ZnMgS2 (space group P-4m2), interstitial Pd (Pd_i) | r2SCAN, against HSE06's band edges | donor level below the CBM: 2.84 eV | depth ΔE of the deepest defect level from the closer of Ec and Ev: 0.96 eV